NaAgCl6 (space group No. 2), Li(i) (q = 0), 32-atom supercell, elemental reference states by BEEF-vdW (remark: doubtful: it includes the strain energy of another functional's geometry) => defect formation enthalpy ΔHf -3.28 eV
Hf5Ge3 (space group No. 193), Ti(Hf) (8-fold site), 10% Ti doping by WC => density of states within about 0.4 eV of the Fermi energy 0.528 states/eV per atom
Mg3Y3IrPt2 (space group No. 157) by HSE06 => density of states within about 0.4 eV of the Fermi energy 0.560 states/eV per atom
(110)-oriented TaNiAl2 surface (space group No. 123), 8.0 Å slab by SevenNet-l3i5 (machine-learned potential) => surface formation energy 1.77 J/m^2
(11-20)-oriented Zn2In2O5 surface (space group No. 160), 5.2 Å slab by HSE06 => electron affinity (EA) 4.04 eV
(001)-oriented CrNi2 surface (space group No. 139), 10.7 Å slab by HISS (remark: doubtful: it includes the strain energy of another functional's geometry) => surface formation energy 2.10 J/m^2
(001)-oriented La3NiCu3 surface (space group No. 12), 14.5 Å slab by HSE06 => density of states within about 0.2 eV of the Fermi energy 0.611 states/eV per atom
In4N3P (space group No. 156), Vac(In) (q = 0) (site 2 of 4), 32-atom supercell, elemental reference states by AM05 (remark: doubtful: it includes the strain energy of another functional's geometry) => defect formation enthalpy ΔHf 4.67 eV
Ba4In4AsP3 (space group No. 6) by LDA (remark: doubtful: it includes the strain energy of another functional's geometry) => ΔEf -0.85 eV atom⁻¹
Y2Pd5Cu5 (space group No. 47) by PBEsol+DMFT => largest lasting magnetic moment of any d shell in the paramagnetic regime 0.000 μ_B, maximum equal-time d-shell moment 0.634 μ_B
Ti3Nb2Ge3 (space group No. 193), Nb(Ge) (q = 0), 32-atom simulation cell by r2SCAN => density of states within about 0.4 eV of the Fermi energy 0.700 states/eV per atom
Li12Ta3BiO16 (space group No. 160) by LDA (remark: doubtful: it includes the strain energy of another functional's geometry) => energy of mixing ΔE_mix (reference states: Li3BiO4 and Li3TaO4, both in space group I-43m) 3.908 meV per atom
Pd13Si2 (space group No. 2) by r2SCAN => density of states within about 0.4 eV of the Fermi energy 0.772 states/eV per atom
(111)-oriented MoZn3 surface (space group No. 221), 11.0 Å slab by vdW-DF-cx => E_vac − EF 4.61 eV
Ca2LaRuO6 (space group No. 7) by PBEsol+DMFT (remark: not the ground state) => largest lasting magnetic moment of any d shell in the paramagnetic regime 2.401 μ_B, maximum equal-time d-shell moment 2.706 μ_B
K3PtH5 (space group No. 127), Ag(Pt), 1 in every 4 substituted by optPBE-vdW => total spin magnetic moment of the cell 1 μ_B, largest local magnetic moment (spin contribution) 0.215 μ_B
(100)-oriented Sr2Ag2In surface (space group No. 127), 8.1 Å slab by HISS (remark: doubtful) => density of states within about 0.2 eV of the Fermi energy 0.524 states/eV per atom
YGeBi (space group No. 63) by HSE06 (remark: doubtful) => density of states within about 0.4 eV of the Fermi energy 0.294 states/eV per atom
Sc2BiS (space group No. 12) by PBEsol => volume per atom 21.1 Å3/atom
V5MnSi2 (space group No. 115) by PBEsol (remark: doubtful: the average over energy may be far from the value at the Fermi level itself, and can even change the other way) => density of states within about 0.4 eV of the Fermi energy 0.856 states/eV per atom
WC-type RuB, W(Ru), 1 in every 18 substituted by PBEsol => density of states within about 0.4 eV of the Fermi energy 0.334 states/eV per atom
GaNbO4 (space group No. 12), S(O) (site 1 of 4), 1 in every 24 substituted by PBEsol => substitutional energy 4.03 eV
Ir3Co4Pt (space group No. 99) by HSE06 => calculated bandgap 0.00 eV
Sr4Mg2Bi3P (space group No. 8) by PET-OMat-S (machine-learned potential) => K0 31 GPa
AlPtPd2 (space group No. 12) by PBEsol => K0 212 GPa
(010)-oriented Sr2Ni2Sn2N surface (space group No. 12), 4.2 Å slab by r2SCAN => average nearest-neighbor distance 2.170 Å, slab thickness d between the centres of the outermost atoms 2.523 Å, smallest interatomic separation 1.751 Å
Zr4PN2 (space group No. 63), C(N), 1 in every 8 substituted by r²SCAN+D3(BJ) => substitutional energy 1.58 eV
Co2AgCu3 (space group No. 156) by EAM (force field) => second-order elastic constant C44 25.20 GPa, Poisson's ratio νH in the Hill approximation 0.380
(100)-oriented Pb2SnSSe2 surface (space group No. 44), 8.5 Å slab by HSE06 => calculated bandgap 1.44 eV
CsRbIn2O2 (space group Cm), (010) surface, 7.1 Å film by optB86b-vdW (remark: doubtful: the cells may differ in a second way, such as a distortion that only some of them made, so their differences needn't come from the stated change) => ionization potential (IP) 3.42 eV
(001)-oriented A15 Cr surface, 8.4 Å slab by ADP (force field) => surface formation energy 2.11 J/m^2 [experiment: Cr (phase not stated): mean surface energy = 2.3 J/m² (at melting point)]
Cr3Si-type Nb3Si by PBEsol => density of states within about 0.4 eV of the Fermi energy 1.071 states/eV per atom